DFT results

crystal & method & remark & result \\
\hline
cubic Na2Se(111)/orthorhombic Si2CN4(100) stack & r²SCAN+rVV10 & - & W_sep 0.74 J/m^2; minimum atom–atom distance between film and substrate 2.21 Å; interface dipole potential -2.45 eV \\
orthorhombic CrSBr(001)/cubic MgAl2O4(100) stack & r²SCAN+rVV10 & - & W_sep 0.18 J/m^2; minimum atom–atom distance between film and substrate 3.07 Å; interface dipole potential -0.21 eV \\
NiSi2(110)/Ti(0001) interface & r²SCAN+rVV10 & this method failed its lab check & W_sep 4.25 J/m^2; interfacial work of adhesion (bounded above by 2γ of the metal) 4.25 J/m^2; θc 40 deg \\
Nb4N5/BAs(001) Schottky contact & r²SCAN with HSE06 band edges & this method failed its lab check & n-SBH 1.70 eV; p-SBH 0.06 eV \\